{"formula": "volume diffusion of phosphorus in copper", "xc": "r²SCAN", "remark": "this method missed its lab check", "energy of the substitutional P above the most stable state of P there [eV]": 0.00, "energy of the pair of substitutional P and a vacancy on Cu sites above the most stable state of P there [eV]": 0.89, "energy of the P interstitial or interstitialcy above the most stable state of P there [eV]": 2.29}